Calculated properties

1. a free-standing (011) film of 8 cation layers cut from polar orthorhombic (Pca21) ZrO2, polar axis c, bare: r2SCAN+rVV10 (remark: not checked against measurements; includes the effect of the field from its faces' net charge; it may have no barrier to the lower form; only metastable) excess stress per surface in the direction of the 5.27 Å cell edge (positive values tensile) -2.11 N/m, excess in-plane normal force per unit width per face perpendicular to the 5.27 Å cell edge (positive in tension) 1.98 N/m, per-face excess shear stress magnitude along the 5.27 Å cell vector 2.08 N/m